With r2SCAN+rVV10, we obtain for an MFM capacitor at V = 0 (film: Pca21 HfO2 (001), both electrodes: Mo (110)) (8 cation planes thick, bcc Mo strained to fit the film, abrupt single-domain model, polarization counted from cubic fluorite, with 1/2 H added for each outermost cation at its top interface, polarized toward the top interface, at the interface that the polarization points toward) (remark: not checked against measurements) an interfacial H–Mo contact density (H in the film, Mo in the electrode) of 6.4 per nm², a shortest contact distance between film H and electrode Mo atoms of 1.78 Å, a mean interfacial bond length between film H and electrode Mo of 1.91 Å, an interfacial O–Mo contact density (O in the film, Mo in the electrode) of 8.9 per nm², a shortest contact distance between film O and electrode Mo atoms of 2.07 Å and a mean interfacial bond length between film O and electrode Mo of 2.16 Å.